crystal	space group	system	functional	remark	result
Cr2 Li1 Na1 O7	Cmcm	(100) facet	r²SCAN+rVV10	the crystal distorts in a learned potential	ionisation energy I at the semilocal level 8.79 eV; E_vac − E_CBM (semilocal DFT) 6.18 eV
Cd3Al7B12	P-6m2	-	DFT (r2SCAN)	-	formation energy from the elements 0.00 eV per atom
Ni4 Si1 Sm1	Cmmm	(131) facet, NSP calculation	DFT (r2SCAN)	-	surface energy γ 1.89 J/m^2
Ac1 Nb1 O4	I41/a	-	hybrid DFT (HSE06)	-	calculated min. direct gap 6.08 eV
AgMgBeAlTe4	Pc	-	a search for surface states (r²SCAN+rVV10)	may differ on a face or cut of like energy	calculated portion of the bandgap spanned by surface states 0.00 eV; calculated in-gap extent of occupied surface states above the bulk VBM 0.00 eV; calculated extension of empty surface states into the gap from the conduction band edge 0.00 eV
Ni7 Si1	P4/mmm	(112) facet	DFT (r2SCAN)	-	work function Φ 4.56 eV
Ge1 Hf3 Si5	Cmcm	(331) facet	DFT (PBEsol)	-	work function Φ 4.41 eV
Ba3SiO	Pnma	(001) surface	DFT (r2SCAN)	-	surface energy γ 0.51 J/m^2